Simulation summary

rhombohedral KAgLi₂Ta₂Nb₂O₁₂ in R3 by PBE (remark: doubtful: the cell and its end members may not have kept one structure) => enthalpy of mixing ΔH_mix from the R3 end members AgLiTaNbO₆ and KLiTaNbO₆ 6.487 meV atom⁻¹